{"formula": "MnPt₂Sn", "sg": "Fm-3m", "xc": "r²SCAN", "mean density of states in a window of roughly ±0.2 eV centred on E_F [states/eV per atom]": 0.399, "avg. Fermi velocity v_F [10⁵ m/s]": 8.408, "spin polarization near the Fermi level [%]": -10.40, "maximum spin magnetic moment on a single atom [μB]": 4.127}